{"formula": "interstitial hydrogen in amorphous InGaZnO4", "case": "q = +1, H attached to an O that binds Zn at 1.95 Å, In at 2.11 Å and In at 2.41 Å, with the second-nearest O 1.81 Å from H", "xc": "r2SCAN meta-GGA", "remark": "a learned potential made the glass; this method's wavenumbers just missed their lab check", "harmonic O-H stretch wavenumber [cm-1]": 3452, "O-H bond length [Å]": 0.979, "Bader charge of H [e]": 0.60}